Calculations on the reaction Ta(HBr)N* → TaN* + HBr* on N-terminated ε-TaN(10-11) with RPBE//rev-vdW-DF2 (remark: this method puts whole depositions too far uphill) yield an energy change of the surface reaction, each species adsorbed on its own of -0.11 eV. Calculations on a single Ti atom on free-standing 1H-MoS2 monolayer with a double O_S substitution at one S column (TS for passing through the sheet) with r²SCAN+rVV10 yield a nearest-neighbour Ti–S distance of 2.51 Å and a deformation energy, E_def, of the 2D sheet of 7.36 eV. With scalar-relativistic ωB97M-V, we obtain for a neutral Mg atom interacting with a neutral P atom in vacuum (CM-frame energies, classical scattering off the repulsive wall of the lowest electronic state found) (remark: not checked against measurements) a transport cross section at 100 eV of 2.61 Å², a transport cross section at 300 eV of 1.40 Å², a transport cross section at 1000 eV of 0.637 Å² and a transport cross section at 3000 eV of 0.251 Å². Calculations on SiF2CH3(a) → CH3(a) + SiF2(a) at the Si-terminated NbSi2(10-12) surface with RPBE//rev-vdW-DF2 yield an activation energy from the adsorbed reactant of 1.02 eV. With r²SCAN ΔSCF, we obtain for an Al atom (bonded to 4 O at 1.72 to 1.83 Å; 5.0 Å into the amorphous Al2O3 from the electrode's outer plane) in a stack of sandwich of non-crystalline Al2O3 between molybdenum (110) slabs enriched in oxygen by 6.2 atoms per nm² (remark: atoms' shifts narrowly missed their lab check; one small model of the interface; the stack has a lower, rebuilt form; the oxide's binding energies are probably too high) an Al 2p core-electron binding energy (CEBE) from the Fermi level, with one-line calibration to experiment of 75.23 eV. With PBE0-D3(BJ), we obtain for gaseous AlMe2(OH) an interatomic distance between the central aluminum atom and the carbon atom of the ligand of 1.945 Å, an interatomic distance between the central aluminum atom and the oxygen atom of the ligand of 1.705 Å, a central Al atomic charge from intrinsic atomic orbitals of 1.29 e and a net Bader charge on the Al center of 2.36 e. Calculations on interstitial H at the coherent interface of C54 TiSi2(001) with O-terminated α-quartz SiO2(0001) (one solute per 0.59 nm² of interface, 1:1 surface-cell match, rotation angle 0.1°, SiO2 under -2.9% and -3.4% in-plane strain, a shortest, c longest) with DFT-PBEsol (remark: not checked against measurements; an idealized interface, with no sites tried inside the SiO2) yield an energy of the solute at its most stable segregation site minus that at an interstitial site in bulk TiSi2 of -0.37 eV. Calculations on wurtzite AlN with 25% Mg and 12.5% Ta on the cation sublattice ((0001) film, -3% epitaxial strain, one Al30Mg12Ta6N48 SQS supercell, single-domain state) with r²SCAN+rVV10 yield a clamped-ion piezoelectric stress constant e33 of -0.62 C m⁻², an e33, ionic part of 1.88 C m⁻² and an elastic stiffness coefficient C33, clamped-ion contribution of 457 GPa.